Calculated properties

With DFT (r2SCAN), we obtain for rock-salt ZrN (Fm-3m) a lattice parameter a of 4.588 Å, a mass density of 7.239 g/cc and a mean NN distance of 2.294 Å. Experiment gives ZrN (Fm-3m) a = 4.56 Å (cubic, 298 K) and a density of 7.3 g/cm³ (B1, X-ray).
Calculations on Pt3AuPd2Cu6 (I4mm) with DFT (r2SCAN) yield a lattice parameter a of 3.967 Å, a c of 20.73 Å, a mass density of 14.02 g/cc, a mean NN distance of 2.620 Å, a smallest first-neighbour distance of copper of 2.609 Å and a largest Cu–ligand distance in the first coordination shell of 2.805 Å.
With DFT (r2SCAN), we obtain for Y2Pt2In (P4/mbm) (+1.5% isotropic strain within the (001) plane) a lattice parameter a of 7.882 Å, a c of 3.590 Å, a mass density of 10.17 g/cc, a mean NN distance of 2.915 Å, a smallest first-neighbour distance of yttrium of 2.870 Å and a largest Y–ligand distance in the first coordination shell of 2.980 Å.
Calculations on hexagonal HgO with HSE06+D3 (remark: doubtful: two programs disagree under rev-vdW-DF2) yield a lattice parameter a of 3.676 Å, a c of 8.851 Å, a mean NN distance of 2.031 Å, a smallest first-neighbour distance of oxygen of 2.031 Å and a largest O–ligand distance in the first coordination shell of 2.031 Å. When it is measured, a = 3.577, c = 8.681 Å (trigonal).